At the rev-vdW-DF2 level, B19 VPt(001) (film 4.7 angstroms in thickness) (remark: doubtful: it includes the strain energy of another functional's geometry) shows an E_surf of 2.37 J/m2.
At the r²SCAN level, CaAlF6(001) (space group Fm-3m) (film 12.1 angstroms in thickness) shows an E_surf of 0.34 J/m2.
At the r²SCAN level, RbNaTeBr6(11-20) (space group P312) (film 3.7 angstroms in thickness) (remark: doubtful: it includes the strain energy of another functional's geometry) shows an E_surf of 0.26 J/m2.
According to r²SCAN, LuAu4(110) (space group I4/m) (film 14.1 angstroms in thickness) has an E_surf of 1.17 J/m2.
According to r²SCAN, NiAu2Zn2(001) (space group C2/m) (film 10.6 angstroms in thickness) has an E_surf of 0.84 J/m2.
According to r²SCAN+SOC, CaPtAl2(11-20) (space group R3m) (film 8.6 angstroms in thickness) (remark: doubtful: it includes the strain energy of another functional's geometry) has an E_surf of 1.25 J/m2.
According to HSE06, the (110) surface of RbLiZnO2 (space group C2/m) (12.7 Å film) has an E_surf of 0.79 J/m2.
At the GGA-PBEsol level, Ni3Cu(110) (space group P4/mmm) (film 7.0 angstroms in thickness) shows an E_surf of 2.49 J/m2.
According to r²SCAN, Ta3Ru4Al(11-20) (space group R-3m) (film 8.7 angstroms in thickness) has an E_surf of 2.34 J/m2.
According to HSE12s, the (010) surface of MgPd3P (space group P21/m) (7.8 Å film) (remark: doubtful: it includes the strain energy of another functional's geometry) has an E_surf of 1.05 J/m2.
At the SevenNet-l3i5 (machine-learned potential) level, Ti2V2Ir(110) (space group I4/mmm) (film 6.4 angstroms in thickness) shows an E_surf of 1.67 J/m2.
At the SevenNet-0 (machine-learned potential) level, the (001) surface of Fe2CoPt3 (space group P2/m) (13.0 Å film) shows an E_surf of 1.34 J/m2.
At the GGA-PBEsol level, the (11-20) surface of Ce2N2Se (space group P-3m1) (3.9 Å film) shows an E_surf of 1.00 J/m2.
According to GGA-PBEsol, TaNbP2(010) (space group Pc) (film 9.4 angstroms in thickness) has an E_surf of 2.62 J/m2.
According to HSE06, the (110) surface of Ba2ZnIn (space group Fm-3m) (14.5 Å film) (remark: doubtful: it includes the strain energy of another functional's geometry) has an E_surf of 0.44 J/m2.
According to BLYP, the (010) surface of LaYIrGa (space group Amm2) (4.2 Å film) (remark: doubtful: it includes the strain energy of another functional's geometry) has an E_surf of 0.71 J/m2.
At the PET-OMat-S (machine-learned potential) level, Ba3Pd2Cu2(010) (space group C2/m) (film 6.6 angstroms in thickness) shows an E_surf of 0.58 J/m2.
According to WC, Ti2TaSn(110) (space group P4/mmm) (film 4.8 angstroms in thickness) (remark: doubtful: it includes the strain energy of another functional's geometry) has an E_surf of 1.84 J/m2.
According to r²SCAN, SrPdNiZn(11-20) (space group R3m) (film 8.5 angstroms in thickness) has an E_surf of 1.09 J/m2.
At the MACE-MPA-0 (machine-learned potential) level, PdNiAuIn2(11-20) (space group P3m1) (film 4.3 angstroms in thickness) shows an E_surf of 0.79 J/m2.
At the PET-OMat-S (machine-learned potential) level, Fe3Pt2Ni(010) (space group C2/m) (film 7.9 angstroms in thickness) shows an E_surf of 2.13 J/m2.
At the HSE06 level, SrTcO3(001) (space group C2/m) (film 8.2 angstroms in thickness) shows an E_surf of 1.02 J/m2.
According to BLYP, the (0001) surface of 9R Li (space group R-3m) (14.9 Å film) (remark: doubtful: it includes the strain energy of another functional's geometry) has an E_surf of 0.36 J/m2.
At the PET-MAD-S 1.6 (machine-learned potential) level, Rh2CuAl(110) (space group Fm-3m) (film 10.4 angstroms in thickness) shows an E_surf of 2.18 J/m2.
At the HISS level, AgSnMnTe3(100) (space group P21/m) (film 15.1 angstroms in thickness) (remark: doubtful: it includes the strain energy of another functional's geometry) shows an E_surf of 0.15 J/m2.
At the HSE06 level, the (110) surface of LaY3In2 (space group Pmc21) (14.0 Å film) (remark: doubtful: it includes the strain energy of another functional's geometry) shows an E_surf of 1.05 J/m2.
At the LDA level, CaAg2S2(11-20) (space group P-3m1) (film 8.3 angstroms in thickness) (remark: doubtful: it includes the strain energy of another functional's geometry) shows an E_surf of 0.82 J/m2.
According to r²SCAN+rVV10, the (110) surface of ZrCd (space group P4/nmm) (4.3 Å film) has an E_surf of 1.50 J/m2.
At the PET-MAD-S 1.6 (machine-learned potential) level, the (11-20) surface of Y2ScN3 (space group P-3m1) (5.0 Å film) shows an E_surf of 2.74 J/m2.
According to PET-MAD-S 1.6 (machine-learned potential), Ba4Sr3Ca2(110) (space group C2/m) (film 12.5 angstroms in thickness) has an E_surf of 0.40 J/m2.
According to GGA-PBEsol, KSnF3(10-11) (space group R-3) (film 16.0 angstroms in thickness) has an E_surf of 0.26 J/m2.
According to BEEF-vdW, V4FeGe3(101) (space group I4/mcm) (film 8.5 angstroms in thickness) (remark: doubtful: it includes the strain energy of another functional's geometry) has an E_surf of 1.71 J/m2.